{"compound": "substitutional N_O defect at the (100) 180° domain wall of Pca2_1 HfO2", "system": "with the tetragonal pattern reversed and the polar layers in register, charge -1, defect at (0.25, 0.75, 0.25) of the non-polar parent's cell, 3-fold O site, one defect per 51 Å² of wall", "method": "PBEsol on r²SCAN+rVV10 geometries", "remark": "not checked against measurements; uncorrected for its images' field, which can attract the wall", "binding energy to the wall (positive if they attract) [eV]": 0.064, "size of its energy difference between the two domains [eV]": 0.002}
{"compound": "tetragonal PbTiO3 with Mn replacing Ti at a head-to-tail 90° (101) domain wall", "system": "charge 0, defect at (0.5, 0.5, 0.5) of the non-polar parent's cell, one defect per 89 Å² of wall", "method": "r²SCAN+rVV10", "remark": "not checked against measurements", "binding energy to the wall (positive if they attract) [eV]": 0.072, "size of its energy difference between the two domains [eV]": 0.000}
{"compound": "wurtzite GaN with B replacing Ga at the 180° domain wall on (21-30)", "system": "an IDB* with a kink every 2½ cells, whose step moves those kinks, charge 0, one defect per 87 Å² of wall", "method": "HSE06 on r²SCAN+rVV10 geometries", "remark": "not checked against measurements", "binding energy to the wall (positive if they attract) [eV]": 0.282, "size of its energy difference between the two domains [eV]": 0.000}
{"compound": "polar orthorhombic Pca2₁ Hf0.5Zr0.5O2 with Y on an Hf site paired with a vacant O site at the 180° domain wall on (010)", "system": "with the tetragonal pattern kept and the polar layers in register, cations ordered in planes that alternate along c, charge +1, defect at (0, 0, 0) and (-0.25, -0.25, 0.25) of the non-polar parent's cell, 3-fold O site, one defect per 53 Å² of wall", "method": "HSE06 on r²SCAN+rVV10 geometries", "remark": "not checked against measurements; the wall slides freely from some places; uncorrected for its images' field, which can attract the wall", "binding energy to the wall (positive if they attract) [eV]": 1.067}
{"compound": "Fe in place of Ti paired with a vacancy of O at the head-to-tail 90° domain wall on (101) in tetragonal PbTiO3", "system": "charge +1, defect at (0.5, 0.5, 0.5) and (0, 0.5, 0.5) of the non-polar parent's cell, one defect per 89 Å² of wall", "method": "LDA on r²SCAN+rVV10 geometries", "remark": "not checked against measurements; the periodic cell distorts the wall's potential step; uncorrected for its images' field, which can attract the wall", "binding energy to the wall (positive if they attract) [eV]": 0.128, "size of its energy difference between the two domains [eV]": 0.219}
{"compound": "substitutional W_Hf defect at the (010) 180° domain wall of Pca2_1 Hf0.5Zr0.5O2", "system": "with the tetragonal pattern reversed and the polar layers in register, which is locally Pbca, cations ordered in planes that alternate along c, charge +2, defect at (0, 0, 0) of the non-polar parent's cell, one defect per 53 Å² of wall", "method": "HSE06 on r²SCAN+rVV10 geometries", "remark": "not checked against measurements; uncorrected for its images' field, which can attract the wall", "binding energy to the wall (positive if they attract) [eV]": -0.010, "size of its energy difference between the two domains [eV]": 0.000}
{"compound": "polar orthorhombic Pca2₁ Hf0.5Zr0.5O2 with Al on an Hf site paired with a vacant O site at the 180° domain wall on (010)", "system": "with the tetragonal pattern reversed and the polar layers in register, which is locally Pbca, cations ordered in planes that alternate along c, charge +1, defect at (0, 0, 0) and (-0.25, -0.25, 0.25) of the non-polar parent's cell, 3-fold O site, one defect per 53 Å² of wall", "method": "HSE06 on r²SCAN+rVV10 geometries", "remark": "not checked against measurements; uncorrected for its images' field, which can attract the wall", "binding energy to the wall (positive if they attract) [eV]": 0.041, "size of its energy difference between the two domains [eV]": 0.001}
{"compound": "substitutional Ta_Hf defect at the (010) 180° domain wall of Pca2_1 Hf0.5Zr0.5O2", "system": "with the tetragonal pattern reversed and the polar layers in register, which is locally Pbca, cations ordered in planes that alternate along c, charge +1, defect at (0, 0, 0) of the non-polar parent's cell, one defect per 53 Å² of wall", "method": "r²SCAN+rVV10", "remark": "not checked against measurements; uncorrected for its images' field, which can attract the wall", "binding energy to the wall (positive if they attract) [eV]": -0.004, "size of its energy difference between the two domains [eV]": 0.000}
{"compound": "wurtzite GaN with O replacing N at the 180° domain wall on (10-10)", "system": "the zigzag inversion boundary IDB*, charge +1, one defect per 99 Å² of wall", "method": "r²SCAN+rVV10", "remark": "not checked against measurements; uncorrected for its images' field, which can attract the wall", "binding energy to the wall (positive if they attract) [eV]": 0.196, "size of its energy difference between the two domains [eV]": 0.000}
{"compound": "aluminum vacancy point defect sitting on the 180° wall between polar domains, wall plane (10-10), in AlN with the wurtzite (B4) structure", "system": "the zigzag inversion boundary IDB*, charge -3, one defect per 93 Å² of wall", "method": "r²SCAN+rVV10", "remark": "not checked against measurements; uncorrected for its images' field, which can attract the wall", "binding energy to the wall (positive if they attract) [eV]": 0.644, "size of its energy difference between the two domains [eV]": 0.000}
{"compound": "substitutional W_Hf defect at the (010) 180° domain wall of Pca2_1 HfO2", "system": "with the tetragonal pattern reversed and the polar layers in register, which is locally Pbca, charge +2, defect at (0, 0, 0) of the non-polar parent's cell, one defect per 53 Å² of wall", "method": "PBEsol on r²SCAN+rVV10 geometries", "remark": "not checked against measurements; uncorrected for its images' field, which can attract the wall", "binding energy to the wall (positive if they attract) [eV]": -0.009, "size of its energy difference between the two domains [eV]": 0.001}
{"compound": "Mg_Ga–O_N pair at the 180° (10-10) domain wall in wurtzite GaN", "system": "the zigzag inversion boundary IDB*, charge 0, defect at (0.333, 0.667, 0) and (-0.333, 0.333, 0) of the non-polar parent's cell, one defect per 99 Å² of wall", "method": "PBEsol on r²SCAN+rVV10 geometries", "remark": "not checked against measurements", "binding energy to the wall (positive if they attract) [eV]": 0.285, "size of its energy difference between the two domains [eV]": 0.000}
{"compound": "N in place of O at the 180° domain wall on (100) in polar orthorhombic (Pca21) ZrO2", "system": "with the tetragonal pattern kept and the polar layers in register, charge -1, defect at (0.25, 0.75, 0.25) of the non-polar parent's cell, 3-fold O site, one defect per 51 Å² of wall", "method": "LDA on r²SCAN+rVV10 geometries", "remark": "not checked against measurements; the fixed cell favours places midway through a step; uncorrected for its images' field, which can attract the wall", "binding energy to the wall (positive if they attract) [eV]": 0.120}
{"compound": "wurtzite AlN with B replacing Al at the 180° domain wall on (21-30)", "system": "an IDB* with a kink every 2½ cells, whose step moves those kinks, charge 0, one defect per 82 Å² of wall", "method": "HSE06 on r²SCAN+rVV10 geometries", "remark": "not checked against measurements", "binding energy to the wall (positive if they attract) [eV]": 0.223, "size of its energy difference between the two domains [eV]": 0.000}
{"compound": "Sr in place of Hf paired with a vacancy of O at the 180° domain wall on (100) in polar orthorhombic (Pca21) HfO2", "system": "with the tetragonal pattern reversed and the polar layers in register, charge 0, defect at (0, 0, 0) and (0.25, -0.25, 0.25) of the non-polar parent's cell, 3-fold O site, one defect per 51 Å² of wall", "method": "r²SCAN on r²SCAN+rVV10 geometries", "remark": "not checked against measurements; the wall slides freely from some places", "binding energy to the wall (positive if they attract) [eV]": 1.350}
{"compound": "polar orthorhombic Pca2₁ HfO2 with Y on an Hf site paired with a vacant O site at the 180° domain wall on (010)", "system": "with the tetragonal pattern reversed and the polar layers in register, which is locally Pbca, charge +1, defect at (0, 0, 0) and (0.25, -0.25, 0.25) of the non-polar parent's cell, 3-fold O site, one defect per 53 Å² of wall", "method": "LDA on r²SCAN+rVV10 geometries", "remark": "not checked against measurements; uncorrected for its images' field, which can attract the wall", "binding energy to the wall (positive if they attract) [eV]": -0.029, "size of its energy difference between the two domains [eV]": 0.205}
{"compound": "tetragonal PbTiO3 with Na replacing Pb at a head-to-tail 90° (101) domain wall", "system": "charge -1, defect at (0, 0, 0) of the non-polar parent's cell, one defect per 89 Å² of wall", "method": "HSE06 on r²SCAN+rVV10 geometries", "remark": "not checked against measurements; the periodic cell distorts the wall's potential step; uncorrected for its images' field, which can attract the wall", "binding energy to the wall (positive if they attract) [eV]": 0.050, "size of its energy difference between the two domains [eV]": 0.001}
{"compound": "polar orthorhombic Pca2₁ Hf0.5Zr0.5O2 with La on an Hf site paired with a vacant O site at the 180° domain wall on (010)", "system": "with the tetragonal pattern reversed and the polar layers in register, which is locally Pbca, cations ordered in planes that alternate along c, charge +1, defect at (0, 0, 0) and (-0.25, -0.25, -0.25) of the non-polar parent's cell, 3-fold O site, one defect per 53 Å² of wall", "method": "PBEsol on r²SCAN+rVV10 geometries", "remark": "not checked against measurements; uncorrected for its images' field, which can attract the wall", "binding energy to the wall (positive if they attract) [eV]": -0.019, "size of its energy difference between the two domains [eV]": 1.195}
{"compound": "O vacancy at the 180° domain wall on (010) in polar orthorhombic (Pca2₁) HfO2", "system": "with the tetragonal pattern reversed and the polar layers in register, which is locally Pbca, charge 0, defect at (0.25, 0.75, 0.25) of the non-polar parent's cell, 3-fold O site, one defect per 53 Å² of wall", "method": "HSE06 on r²SCAN+rVV10 geometries", "remark": "not checked against measurements", "binding energy to the wall (positive if they attract) [eV]": 0.011, "size of its energy difference between the two domains [eV]": 0.001}
{"compound": "O vacancy at the 180° domain wall on (100) in polar orthorhombic (Pca2₁) ZrO2", "system": "with the tetragonal pattern kept and the polar layers in register, charge +2, defect at (0.25, 0.75, 0.25) of the non-polar parent's cell, 3-fold O site, one defect per 51 Å² of wall", "method": "HSE06 on r²SCAN+rVV10 geometries", "remark": "not checked against measurements; the defect changes its form as the wall passes; a layer can be half reversed, so the wall's places are only nominal; the wall slides freely from some places; the fixed cell favours places midway through a step; uncorrected for its images' field, which can attract the wall", "binding energy to the wall (positive if they attract) [eV]": 0.441}
{"compound": "Mn-for-Ti substitution at the (100) 180° domain wall of tetragonal BaTiO3", "system": "with a and b clamped to SrTiO3, charge 0, defect at (0.5, 0.5, 0.5) of the non-polar parent's cell, one defect per 65 Å² of wall", "method": "HSE06 on r²SCAN+rVV10 geometries", "remark": "not checked against measurements", "binding energy to the wall (positive if they attract) [eV]": 0.010, "size of its energy difference between the two domains [eV]": 0.000}
{"compound": "Cr in place of Al at the 180° domain wall on (10-10) in wurtzite AlN", "system": "the zigzag inversion boundary IDB*, charge 0, one defect per 93 Å² of wall", "method": "LDA on r²SCAN+rVV10 geometries", "remark": "not checked against measurements; one structure has almost no gap", "binding energy to the wall (positive if they attract) [eV]": 0.253, "size of its energy difference between the two domains [eV]": 0.000}
{"compound": "Zn in place of Ga at the 180° domain wall on (10-10) in wurtzite GaN", "system": "the zigzag inversion boundary IDB*, charge -1, one defect per 99 Å² of wall", "method": "PBEsol on r²SCAN+rVV10 geometries", "remark": "not checked against measurements; uncorrected for its images' field, which can attract the wall", "binding energy to the wall (positive if they attract) [eV]": 0.053, "size of its energy difference between the two domains [eV]": 0.000}
{"compound": "substitutional Y_Zr defect at the (100) 180° domain wall of Pca2_1 ZrO2", "system": "with the tetragonal pattern reversed and the polar layers in register, charge -1, defect at (0, 0, 0) of the non-polar parent's cell, one defect per 51 Å² of wall", "method": "HSE06 on r²SCAN+rVV10 geometries", "remark": "not checked against measurements; uncorrected for its images' field, which can attract the wall", "binding energy to the wall (positive if they attract) [eV]": 0.096, "size of its energy difference between the two domains [eV]": 0.001}
{"compound": "O vacancy at the 180° domain wall on (100) in polar orthorhombic (Pca2₁) Hf0.5Zr0.5O2", "system": "with the tetragonal pattern kept and the polar layers in register, cations ordered in planes that alternate along c, charge 0, defect at (0.25, 0.75, 0.25) of the non-polar parent's cell, 3-fold O site, one defect per 51 Å² of wall", "method": "HSE06 on r²SCAN+rVV10 geometries", "remark": "not checked against measurements; the wall slides freely from some places; the fixed cell favours places midway through a step", "binding energy to the wall (positive if they attract) [eV]": 0.133}
{"compound": "substitutional Ti_Hf defect at the (100) 180° domain wall of Pca2_1 Hf0.5Zr0.5O2", "system": "with the tetragonal pattern reversed and the polar layers in register, cations ordered in planes that alternate along c, charge 0, defect at (0, 0, 0) of the non-polar parent's cell, one defect per 51 Å² of wall", "method": "HSE06 on r²SCAN+rVV10 geometries", "remark": "not checked against measurements; the wall slides freely from some places; the wall is held partway through a step, so it depends on the defects' spacing", "binding energy to the wall (positive if they attract) [eV]": 0.146}
{"compound": "wurtzite GaN with Fe replacing Ga at the 180° domain wall on (10-10)", "system": "the zigzag inversion boundary IDB*, charge 0, one defect per 99 Å² of wall", "method": "r²SCAN+rVV10", "remark": "not checked against measurements", "binding energy to the wall (positive if they attract) [eV]": 0.073, "size of its energy difference between the two domains [eV]": 0.000}
{"compound": "polar orthorhombic Pca2₁ HfO2 with La on an Hf site paired with a vacant O site at the 180° domain wall on (100)", "system": "with the tetragonal pattern reversed and the polar layers in register, charge +1, defect at (0, 0, 0) and (0.25, -0.25, 0.25) of the non-polar parent's cell, 3-fold O site, one defect per 51 Å² of wall", "method": "LDA on r²SCAN+rVV10 geometries", "remark": "not checked against measurements; the defect's form is only metastable; the wall slides freely from some places; uncorrected for its images' field, which can attract the wall", "binding energy to the wall (positive if they attract) [eV]": 1.337}
{"compound": "substitutional Zr_Hf defect at the (100) 180° domain wall of Pca2_1 HfO2", "system": "with the tetragonal pattern kept and the polar layers in register, charge 0, defect at (0, 0, 0) of the non-polar parent's cell, one defect per 51 Å² of wall", "method": "HSE06 on r²SCAN+rVV10 geometries", "remark": "not checked against measurements; the fixed cell favours places midway through a step", "binding energy to the wall (positive if they attract) [eV]": 0.004}
{"compound": "Sc in place of Al paired with O in place of N at the 180° domain wall on (21-30) in wurtzite AlN", "system": "an IDB* with a kink every 2½ cells, whose step moves those kinks, charge +1, defect at (0.333, 0.667, 0) and (0.667, 0.333, 0) of the non-polar parent's cell, one defect per 82 Å² of wall", "method": "r²SCAN+rVV10", "remark": "not checked against measurements; uncorrected for its images' field, which can attract the wall", "binding energy to the wall (positive if they attract) [eV]": 0.222, "size of its energy difference between the two domains [eV]": 0.000}
{"compound": "a vacancy of N at the 180° domain wall on (21-30) in wurtzite GaN", "system": "an IDB* with a kink every 2½ cells, whose step moves those kinks, charge +1, one defect per 87 Å² of wall", "method": "LDA on r²SCAN+rVV10 geometries", "remark": "not checked against measurements; uncorrected for its images' field, which can attract the wall", "binding energy to the wall (positive if they attract) [eV]": 0.304, "size of its energy difference between the two domains [eV]": 0.001}
{"compound": "tetragonal PbTiO3 with Zr replacing Ti at a head-to-tail 90° (101) domain wall", "system": "charge 0, defect at (0.5, 0.5, 0.5) of the non-polar parent's cell, one defect per 89 Å² of wall", "method": "PBEsol on r²SCAN+rVV10 geometries", "remark": "not checked against measurements", "binding energy to the wall (positive if they attract) [eV]": 0.114, "size of its energy difference between the two domains [eV]": 0.002}